First-principles data

According to r2SCAN on r2SCAN+rVV10 geometries, a surface Pt atom (bonded to 9 Pt, and to C of the adsorbate; 0.1 Å above the adsorbate-free surface's top heavy atom; one of 2 alike) beside intact adsorbed acetylacetone (enol) on bare (111)-oriented platinum surface (coverage 0.94 per nm²) has an initial-state Bader charge of Pt (no core hole) of 0.03 e, a q_Bader(Pt) with the core hole (hole charge included) of 0.07 e and a spread of initial-state Pt 4f7/2 binding-energy shifts over like sites (maximum minus minimum) of 0.22 eV.

At the r2SCAN on r2SCAN+rVV10 geometries level, a Pt atom (in C8H13Pt; bonded to 4 C, and to N and Ga of the surface) of reacted Pt(MeCp)Me3 (split into C8H13Pt (on Ga and N) and CH3 (on Ga)) on clean GaN(10-10) (coverage 1.01 per nm²) (remark: other products may be lower) shows an initial-state Bader charge of Pt (no core hole) of 0.22 e, a q_Bader(Pt) with the core hole (hole charge included) of 0.30 e and a gain in QTAIM electron population of the adsorbate due to the core hole (exaggerates the charge transfer) of 0.36.

According to r2SCAN, Pt_i in amorphous Zr41Si11N48 (relaxed from the largest voids, mean over sites) (remark: a learned potential made the glass) has a net atomic charge of Pt from Bader analysis, saddle point of the easiest hop of -1.43 e, a Pt Bader volume in the transition state for the lowest-barrier migration hop of 26.7 Å3, a magnetic moment of Pt at the saddle point of the jump with the lowest migration barrier of 0 Bohr magnetons and a d_min(Pt–X), X = any atom, at the lowest-energy-barrier saddle point of 2.27 Å.

According to r2SCAN, Pt_i in amorphous HfO2 (charge +4, mean over cells' lowest sites) (remark: a learned potential made the glass) has a Pt Bader charge of 1.52 e and a total spin moment M_tot of 0.0 Bohr magnetons.

At the r2SCAN level, the Pt_C defect in niobium carbide (space group Fm-3m) shows a net Bader charge of platinum of -1.27 e, a μ(Pt) of 0 Bohr magnetons, a relaxation volume of 14.6 Å3, a shortest Pt-Nb interatomic distance of 2.49 Å and a shortest Pt-C interatomic distance of 3.19 Å.

At the r2SCAN level, an interstitial Pt atom in fluorinated silicate glass (SiOF) containing 7% F (charge 0, mean over cells) (remark: the glass is a bond-switching model) shows a Q_Bader(Pt) at the saddle point of the migration path of -0.12 e, a total magnetization at the diffusion saddle point of 0.0 Bohr magnetons, a dNN(Pt) at the migration transition state of 2.05 Å and an elastic strain energy of the glass network at the migration transition state of 1.73 eV.